Calculated properties

(OH + H)/Si(100)-(2×1) (1 OH and 1 H per dimer, all OH on the same side of the row), reaction Si-H* + Ru(tmm)(CO)3 → Si-Ru(CO)3(tmm·H)* (Ru(tmm)(CO)3 = tricarbonyl(trimethylenemethane)ruthenium), 1.18 nm² slab cell, gas phase at 10 Pa
functional: transition-state theory on HSE06-D3(BJ)//r²SCAN+rVV10
remark: r2SCAN+rVV10 missed its lab check on sticking probabilities; from a constrained structure, not a true saddle; the product can fall back, so it assumes a further step that takes 1 s; with estimated vibrations
log10 of the net turnover frequency in s⁻¹ at 150 °C, neglecting competing reactions: -13.8
log10 of the net turnover frequency in s⁻¹ at 250 °C, neglecting competing reactions: -11.4
log10 of the net turnover frequency in s⁻¹ at 350 °C, neglecting competing reactions: -9.8
log10 of the net turnover frequency in s⁻¹ at 450 °C, neglecting competing reactions: -9.6

Mo(110) (clean surface), reaction MoO2Cl2 → MoOCl2* + O* at a full inhibitor layer of pyridine (bound by pyridine → C5H4N* + ½ H2; 4.6 per nm²), 1.54 nm² surface unit cell
functional: optB88-vdW//r²SCAN+rVV10
remark: not checked against measurements; other bonds change too; the inhibitors move aside, over an unknown barrier; the top may be a constrained point on the way into the layer; the top may be too high
transition-state level, with the zero of energy at the separated reactants: -0.32 eV
ΔETS, inhibited minus uninhibited surface, each at its best site: 4.31 eV